rhombohedral ordered GaP0.2As0.8 (space group R3m), (11-20)-oriented surface, 4.0 Å film by DFT (r2SCAN) => ionization energy 5.5 eV
trigonal In2AlN3 (space group P-3m1) by DFT (LDA) => calculated widest gap near the Fermi level 0.934 eV, calculated gap between filled and empty levels 0.934 eV
wurtzite GaP (space group P63mc), (11-20) surface, 15.3 Å film by DFT-PBEsol => electron affinity 4.0 eV; vs lab value: GaP (F-43m): electron affinity 4 eV (300 K)
tetragonal Sc2InGaN4 (space group I4/mmm), cadmium on the gallium site, 1 in 4 by SevenNet-0 (machine-learned potential) => substitution energy 1.4 eV
α-cristobalite SiO2 (space group P41212), neutral Si vacancy, 24-atom cell, Si-rich by PBE+D4 (remark: doubtful: it includes the strain energy of another functional's geometry) => formation energy 15.7 eV
monoclinic Be2ZnCdO4 (space group Pm) by DFT (LDA) => formation energy -2.1 eV per atom
trigonal TiCoNiSi6 (space group P3m1), neutral titanium-on-nickel antisite, 36-atom cell by DFT-PBE => mean outward shift of the defect site's first shell of neighbours 0.111 Å, largest shift of a host atom 0.355 Å
hexagonal ordered W0.5Mo0.5S2 (space group P-6m2), bismuth on the tungsten site, 1 in 4 by PBE+D3(BJ) => substitution energy 6.3 eV